Computed values

Sr3GeSe4 (space group Pmn21, no. 31) | r2SCAN+rVV10 | ΔE_hull: 49 meV atom⁻¹ | cohesive energy (E_coh): 4.40 eV atom⁻¹ | mass density: 4.60 g/cm^3